Pt₃NiAl₄ [No. 146], neutral interstitial boron, -0.5% biaxial strain in the (0001) plane (cubic {111}), 32-atom supercell, referenced to the pure elements / GGA-PBE (remark: doubtful: it includes the strain energy of another functional's geometry) / ΔE_f 2.5 eV
antifluorite dipotassium selenide, neutral selenium interstitial, supercell of 24 atoms, under selenium-rich conditions / GGA-PBEsol (remark: doubtful: it includes the strain energy of another functional's geometry) / ΔE_f 0.7 eV
Rb2Li2SeS [P21/m], neutral Se interstitial, 24-atom cell, from the pure elements / PBE+D3 (remark: doubtful: it includes the strain energy of another functional's geometry) / ΔE_f 0.9 eV
CuPt-ordered In₀.₅Ga₀.₅P, neutral phosphorus on the indium site, 28-atom cell, chemical potentials of the pure elements / PET-OMat-S (machine-learned potential) / ΔE_f 1.6 eV
In2AlAs3 [I-4m2], neutral As-on-Al antisite, 30-atom cell, from the pure elements / MACE-MPA-0 (machine-learned potential) / ΔE_f 1.8 eV
Ga₂S₂Te [No. 109], neutral interstitial lithium, 30-atom cell, chemical potentials of the pure elements / LAK (remark: doubtful: it includes the strain energy of another functional's geometry) / ΔE_f -0.1 eV
HfZrSnSe₆, neutral hafnium vacancy in a sheet, 36-atom cell, chemical potentials of the pure elements / GGA-PBE (remark: doubtful: it includes the strain energy of another functional's geometry) / ΔE_f 7.0 eV
ordered Sn₀.₄Ge₀.₆Se₀.₆Te₀.₄ [No. 8], neutral tellurium on the tin site (6-fold site), 30-atom cell, chemical potentials of the pure elements / GGA-PBEsol / ΔE_f 1.6 eV
ordered GaP₀.₂₅As₀.₂₅Sb₀.₅ [No. 1], neutral antimony vacancy (site 2 of 2), 32-atom cell, chemical potentials of the pure elements / GGA-PBEsol / ΔE_f 2.0 eV
BaSi₆N₈O [No. 44], neutral silicon vacancy (next to 3 N and 1 O), 32-atom cell, chemical potentials of the pure elements / GGA-PBEsol / ΔE_f 11.8 eV
2H-tungsten(IV) sulfide [No. 194], neutral tungsten vacancy, supercell of 24 atoms, under tungsten-rich conditions / PET-OMAD-S+D3(BJ) (machine-learned potential) / ΔE_f 6.2 eV
ordered Cd₀.₂₅Zn₀.₇₅S₀.₅Se₀.₅ [No. 156], neutral cadmium vacancy, 32-atom cell, chemical potentials of the pure elements / PBE+D3(BJ) (remark: doubtful: it includes the strain energy of another functional's geometry) / ΔE_f 3.6 eV
RhPt [No. 166], neutral rhodium on the platinum site, supercell of 32 atoms, under rhodium-rich conditions / GGA-PBEsol / ΔE_f -0.1 eV
Zn2SSe [P3m1], neutral Zn vacancy (site 4 of 6), 48-atom cell, from the pure elements / MACE-MPA-0 (machine-learned potential) / ΔE_f 2.9 eV
Pt2CuAl [P4/mmm], neutral Al-on-Cu antisite, 32-atom cell, from the pure elements / GGA-PBE / ΔE_f -1.4 eV
ordered Zn₀.₂₅Cd₀.₇₅O [No. 215], neutral oxygen vacancy, 32-atom cell, chemical potentials of the pure elements / GGA-PBE / ΔE_f 2.3 eV
ordered MoS₀.₇₅Se₀.₇₅Te₀.₅ [No. 156], neutral tellurium on the selenium site (site 1 of 3), 36-atom cell, chemical potentials of the pure elements / DFT-LDA (remark: doubtful: it includes the strain energy of another functional's geometry) / ΔE_f 0.8 eV
WMoS2Te2 [P3m1], neutral W-on-Mo antisite, 24-atom cell, from the pure elements / DFT-LDA (remark: doubtful: it includes the strain energy of another functional's geometry) / ΔE_f 0.4 eV
Ga4Al2As5N [Pm], neutral Al vacancy (next to 1 N), 24-atom cell, from the pure elements / PET-OMat-S (machine-learned potential) / ΔE_f 3.2 eV
LaAlO3 [Imma], neutral O vacancy (site 1 of 2), 40-atom cell, from the pure elements / GGA-PBEsol / ΔE_f 6.4 eV
elemental rubidium (Rb) [No. 1], neutral monovacancy (site 1 of 8), 24-atom cell, chemical potentials of the pure elements / GGA-PBE / ΔE_f 0.2 eV
SC16 GaAs [Pa-3], neutral Ga-on-As antisite, 32-atom cell, Ga-rich / PET-MAD-S 1.6 (machine-learned potential) / ΔE_f 0.8 eV
NbTi₃O₈ [No. 65], neutral oxygen vacancy (site 2 of 3), 24-atom cell, chemical potentials of the pure elements / r²SCAN / ΔE_f 6.1 eV
Ga₅AlN₅P [No. 146], neutral nitrogen vacancy (site 3 of 3), 24-atom cell, chemical potentials of the pure elements / GGA-PBEsol / ΔE_f 3.7 eV